Calculated properties

Crystal & System & Theory & Remark & E(parent bulk) − E(monoclinic P21/c bulk) [meV per cation] \\
\hline
cubic-derived (Fm-3m) HfO$_2$ (111) film with 5 layers of metal ions and vacuum on both sides & substitutional NH on O sites, 2 per side per 44 Å² cell & r2SCAN+rVV10 & not checked against measurements & 203.1 \\